Simulation summary

1. NiAs-type nickel bismuthide [P63/mmc, no. 194], r²SCAN geometry: r2SCAN+SOC resistivity–mean free path product for transport along a, constant-λ approximation 9.40 ×10⁻¹⁶ Ω m², c-axis ρ₀λ figure of merit in the constant-mean-free-path approximation 11.7 ×10⁻¹⁶ Ω m², constant-mean-free-path ρλ (harmonic mean over the three principal axes) 10.0 ×10⁻¹⁶ Ω m²
2. Ge1 Li2 Zn1 [P63/mmc, no. 194], r²SCAN geometry: r2SCAN resistivity–mean free path product for transport along a, constant-λ approximation 37.3 ×10⁻¹⁶ Ω m², c-axis ρ₀λ figure of merit in the constant-mean-free-path approximation 159 ×10⁻¹⁶ Ω m², constant-mean-free-path ρλ (harmonic mean over the three principal axes) 50.1 ×10⁻¹⁶ Ω m²
3. Be2 Nb1 [Fd-3m, no. 227], r²SCAN geometry: r2SCAN+SOC ρλ at constant λ 19.2 ×10⁻¹⁶ Ω m²
4. Ir3 Si5 Y2 [Ibam, no. 72], r2SCAN-relaxed structure, c < a < b: HSE06 resistivity–mean free path product for transport along a, constant-λ approximation 36.0 ×10⁻¹⁶ Ω m², resistivity–mean free path product for transport along b, constant-λ approximation 29.5 ×10⁻¹⁶ Ω m², c-axis ρ₀λ figure of merit in the constant-mean-free-path approximation 23.9 ×10⁻¹⁶ Ω m², constant-mean-free-path ρλ (harmonic mean over the three principal axes) 29.0 ×10⁻¹⁶ Ω m²
5. Nb1 Pt1 Si1 [Pnma, no. 62], at the r2SCAN equilibrium geometry, lattice constants ordered b < a < c: HSE06 resistivity–mean free path product for transport along a, constant-λ approximation 27.6 ×10⁻¹⁶ Ω m², resistivity–mean free path product for transport along b, constant-λ approximation 18.2 ×10⁻¹⁶ Ω m², c-axis ρ₀λ figure of merit in the constant-mean-free-path approximation 19.2 ×10⁻¹⁶ Ω m², constant-mean-free-path ρλ (harmonic mean over the three principal axes) 20.9 ×10⁻¹⁶ Ω m²
6. B3 C2 Y2 [Cmmm, no. 65], r2SCAN cell and atomic positions, with b > c > a: PBEsol resistivity–mean free path product for transport along a, constant-λ approximation 14.7 ×10⁻¹⁶ Ω m², resistivity–mean free path product for transport along b, constant-λ approximation 9.83 ×10⁻¹⁶ Ω m², c-axis ρ₀λ figure of merit in the constant-mean-free-path approximation 16.8 ×10⁻¹⁶ Ω m², constant-mean-free-path ρλ (harmonic mean over the three principal axes) 13.1 ×10⁻¹⁶ Ω m²
7. MgHg2 [I4/mmm], r2SCAN structure: LAK resistivity–mean free path product for transport along a, constant-λ approximation 12.1 ×10⁻¹⁶ Ω m², c-axis ρ₀λ figure of merit in the constant-mean-free-path approximation 16.7 ×10⁻¹⁶ Ω m², constant-mean-free-path ρλ (harmonic mean over the three principal axes) 13.3 ×10⁻¹⁶ Ω m²
8. TiOsP [P-62m], r2SCAN structure: HSE06 resistivity–mean free path product for transport along a, constant-λ approximation 25.8 ×10⁻¹⁶ Ω m², c-axis ρ₀λ figure of merit in the constant-mean-free-path approximation 12.3 ×10⁻¹⁶ Ω m², constant-mean-free-path ρλ (harmonic mean over the three principal axes) 18.9 ×10⁻¹⁶ Ω m²
9. LaNiBN [P4/nmm], r2SCAN structure: r2SCAN+SOC resistivity–mean free path product for transport along a, constant-λ approximation 10.2 ×10⁻¹⁶ Ω m², c-axis ρ₀λ figure of merit in the constant-mean-free-path approximation 20.3 ×10⁻¹⁶ Ω m², constant-mean-free-path ρλ (harmonic mean over the three principal axes) 12.2 ×10⁻¹⁶ Ω m²
10. Na5 Sn2 [R-3m, no. 166], r²SCAN geometry: HSE06 resistivity–mean free path product for transport along a, constant-λ approximation 31.1 ×10⁻¹⁶ Ω m², c-axis ρ₀λ figure of merit in the constant-mean-free-path approximation 49.6 ×10⁻¹⁶ Ω m², constant-mean-free-path ρλ (harmonic mean over the three principal axes) 35.6 ×10⁻¹⁶ Ω m²
11. Zr2Ni7 [C2/m], r2SCAN structure, axes a < c < b: PBEsol constant-mean-free-path ρλ (harmonic mean over the three principal axes) 13.1 ×10⁻¹⁶ Ω m²
12. β-Ni3Sb [Fm-3m, no. 225], r²SCAN geometry: LAK (remark: the lattice has imaginary phonons at 295 K in one or more functionals) ρλ at constant λ 6.79 ×10⁻¹⁶ Ω m²